Calculated properties

hexagonal gallium nitride, complex of boron incorporated on the gallium sublattice and manganese incorporated on the gallium sublattice (B_Ga–Mn_Ga), charge +1, spin 3/2, about C1 symmetry, nucleus: Ga with 4 N at 1.93 to 2.00 Å, 3.11 Å from the atom with the most spin; HSE (remark: the isotropic part lacks core polarization); isotropic hf interaction constant a of ⁶⁹Ga 20.3 MHz; ⁶⁹Ga anisotropic hyperfine parameter b (A∥ = a + 2b) 1.34 MHz
beta-gallium oxide (C2/m), cadmium incorporated on the gallium sublattice (Cd_Ga), charge +1, spin 1, on the Ga site with 6 O at a mean 2.00 Å, about Cs symmetry, nucleus: Ga with 6 O at 1.93 to 2.04 Å, 2.01 Å from the atom with the most spin, mean of 2 alike; PBEsol on HSE06 geometries (remark: the isotropic part lacks core polarization); isotropic hf interaction constant a of ⁶⁹Ga -21.3 MHz; ⁶⁹Ga anisotropic hyperfine parameter b (A∥ = a + 2b) 0.20 MHz